reaction SiH2Cl2* → SiHCl2* + H* on Si-terminated NiSi2(111) precovered with 1.7 PF3 per nm², A = 1.15 nm²; harmonic transition-state theory on r2SCAN+rVV10//rev-vdW-DF2 (remark: the same calculation in rev-vdW-DF2 missed its lab check on clean surfaces' barriers; an adsorbed state may be short-lived); log10(kf/s⁻¹) at 200 °C: 7.3; log10(kf/s⁻¹) at 300 °C: 8.1; log10(kf/s⁻¹) at 400 °C: 8.7; log10 kb (s⁻¹ per site, unit coverages) at 300 °C: -1.0
the reaction Rh(acac)2* + H* → Rh(acac)* + Hacac* on Rh(100), Hacac: acetylacetone (enol), acac: acetylacetonate; r2SCAN+rVV10//rev-vdW-DF2 (remark: this method puts whole depositions too far uphill); reaction energy E_rxn, non-interacting separate adsorbates: -0.07 eV
B2Zr in P6/mmm, #191, Au_Zr center; PBEsol on r2SCAN geometries (remark: not checked against measurements; may not be converged with the cell's size); heat of solution of gold (references: bulk Au and bulk Zr): 6.61 eV
Ru(0001) with a quarter monolayer of atomic oxygen adsorbed at hcp hollows in a (2×2) arrangement, Br atom (bonded to Ti, and to 2 Ru of the surface; Br-Ti 2.61 Å, Br-surface Ru 2.60 to 2.75 Å) of intact adsorbed TiBr4, surface concentration Γ = 0.99 nm⁻²; r2SCAN ΔSCF on r2SCAN+rVV10 geometries (remark: its lab check passed, but had no case like this; partly dissociated, with a bond stretched by over 18%; at best metastable, as a reacted form is lower; a bond of the surface opens); Br 3d5/2 core-level binding energy (CLBE, Fermi-level reference, aligned to one measured peak): 69.40 eV
2H-AlN, Va_Al–S_N, total magnetic moment 1 μB for q = -1 and 0 μB for q = -2; HISS (remark: such values missed their lab check); PL FWHM (0 K, electron capture, initial charge -1): 0.60 eV; emission bandwidth at 0 K for hole capture by a center of charge -2: 0.59 eV
(OH + H)/GaAs(110) (one Ga-OH bond per top Ga, one As-H bond per top As), F atom (in F5W; bonded to W; F-W 1.85 Å; one of 4 alike) of the adsorbed product of the step O-H* + WF6 → O-WF5* + HF, surface concentration Γ = 0.74 nm⁻²; HSE06 ΔSCF on r2SCAN+rVV10 geometries (remark: its lab check passed, but had no case like this; the surface is metastable, as it has a lower form; the product may have lower forms; less sure, as electrons probably drifted into a level that the hole pulls down); F 1s binding energy (referenced to the vacuum level of the adsorbate-free surface, calibrated to one measured line): 690.50 eV
a-In-Ga-O (cation ratio In:Ga = 2:1), In atom (bonded to 5 O; to 6 O without the defect; 2.28 Å from the defect) at an O vacancy (charge 0; the missing O was bonded to 4 In; nearest metals In at 1.8 Å, In at 2.1 Å, In at 2.3 Å, In at 2.7 Å and Ga at 3.7 Å); r²SCAN (remark: such values missed their lab check, which had only other elements; a learned potential made the glass); ¹¹⁵In NQCC (C_Q): 183 MHz; ηQ: 0.72
sinoite (N2OSi2), Ni_Si center, total magnetic moment 5 μB for q = +1 and 4 μB for q = 0; HSE (remark: the spin is unsure); trap level Et − Ev (+/0): 0.42 eV; trap depth Ec − Et (+/0): 6.18 eV
Ge dangling bond (backed by three O) with added Cl near the interface of nitrided GeO2 on Ge(001), 5.1 Å into the a-GeO2 from interface 1; HSE (remark: one site in one model; shallow levels aren't counted; a lower structure may be missing); single stable charge state over the full range of EF in the Ge gap: 0.00 e
hydroxylated α-Al2O3(0001), with 15.3 bridging OH per nm², band of the antisymmetric Si-C stretch of CH3 bonded to Si (mixed with the Al-O stretch of OH bonded to two Al; rock of CH3 bonded to Si; 2 modes per cell) at the reacting site before the step O-SiMe3* + TiCl4 → O-TiCl3* + SiMe3Cl (earlier: SiMe3(NMe2) binds at O-H and loses NMe2 as HNMe2), 1.4 nm² cell; rev-vdW-DF2 (remark: not checked against measurements); absolute IR intensity A per cell (E-field perpendicular to the surface): 7.0 km/mol
(111) SrF2 surface, reaction SrI* + F* + HI(g) → SrI2* + HF(g) at a top Sr atom (originally bonded to 7 F), cell area 1.29 nm²; RPBE//r2SCAN+rVV10 (remark: not checked against measurements; a state may be metastable); reaction energy for uptake of the ligand: 0.26 eV
polar orthorhombic (Pca21) HfO2 with Lu on 6.25% of the cation sites and compensating vacancies on 1.56% of the O sites, (001) film at 0% biaxial strain, one quasi-random Hf30Lu2O63 cell, uniform polarization reversal with the polar and spacer layers swapping roles; r²SCAN (remark: not checked against measurements); ΔEsw (switching barrier): 67.2 meV per formula unit; energy difference between the reversed and initial states at fixed dopant positions: 13.5 meV per formula unit; ferroelectric polarization Ps along c, half of the total reversal 2P_s: 47.9 μC/cm²